Calculated properties

| crystal | system | functional | remark | reaction energy (electronic) [eV] | reaction free energy ΔG(T = 200 °C, pi = 1 bar for each gas) [eV] | reaction free energy ΔG(T = 300 °C, pi = 1 bar for each gas) [eV] | reaction free energy ΔG(T = 400 °C, pi = 1 bar for each gas) [eV] |
|---|---|---|---|---|---|---|---|
| reaction 3 MoO2Cl2(g) + 4 CO(g) → Mo(s) + 2 MoOCl3(g) + 4 CO2(g) | - | RPBE//rev-vdW-DF2 | this method missed its lab check, putting depositions too far uphill | -1.86 | -0.75 | -0.58 | -0.41 |
| reaction Ru(cod)(CO)3(g) + 2 CH3OH(g) → Ru(s) + 4 C2H4(g) + 2 HCHO(g) + 3 CO(g) | cod: 1,5-cyclooctadiene | RPBE//rev-vdW-DF2 | this method missed its lab check, putting depositions too far uphill | 4.57 | -0.68 | -1.65 | -2.60 |